First-principles data

CrAl (Pnma), (010) surface, 4.1 Å film / DFT (PBEsol) (remark: doubtful) / highest spin magnetic moment among all atomic sites 1.996 μB
Ba2CrO3F (P4/nmm, #129) / r2SCAN meta-GGA / highest spin magnetic moment among all atomic sites 2.455 μB
aluminum vanadium oxide Al2VO5 (Cmcm, #63), (001) facet, 4.8-Å-thick slab / r2SCAN meta-GGA / highest spin magnetic moment among all atomic sites 0.773 μB
LiSc2NbO6 (R3), W substituting for Nb, 1 in 4 / DFT (PBEsol) (remark: doubtful: differences from other cells or methods may come from unequal k-meshes, smearings or other settings) / highest spin magnetic moment among all atomic sites 0.332 μB
TlNiO3 (Pnma), (100) surface, 5.3 Å film / HSE06 hybrid DFT / highest spin magnetic moment among all atomic sites 0.934 μB
cesium vanadium oxide Cs2V5O13 (I4mm, #107) / r2SCAN+D3(BJ) / highest spin magnetic moment among all atomic sites 0.632 μB
intermetallic ZrFeCo4 (F-43m, #216) / MS-PBEl / highest spin magnetic moment among all atomic sites 3.014 μB
NiAs-type titanium monosulphide, Fe(Ti) defect, 1/18 substitution / HSEsol / highest spin magnetic moment among all atomic sites 3.116 μB
VPtSe3Te, 2D sheet / HSE06 hybrid DFT / highest spin magnetic moment among all atomic sites 1.348 μB
rutile iridium(IV) oxide, Mn(Ir) defect, 1/8 substitution / HSE06 hybrid DFT / highest spin magnetic moment among all atomic sites 2.857 μB
intermetallic MoCo3Al2(110) (P4/mmm, #123), 3.9-Å-thick slab / PBEsol+SOC (remark: doubtful) / highest spin magnetic moment among all atomic sites 1.003 μB
spinel Mg2VO4 / HISS / highest spin magnetic moment among all atomic sites 0.813 μB